Calculated properties

Formula; System; Theory; Remark; Charge transition level ε(+1/-1) below the CBM using the lowest-energy site of each charge state (-1 state restricted to the hydride) [eV]; Depth of the thermodynamic transition level ε(+1/-1) below the CBM, using the most stable site for each charge [eV]
interstitial H in a-InGaZnO4 at a reduced density of 5.24 g/cm³; 168-atom sample no. 2; HSE06; "a learned potential made the glass; not checked against measurements; the RPA puts such levels lower in energy"; -0.71; -0.40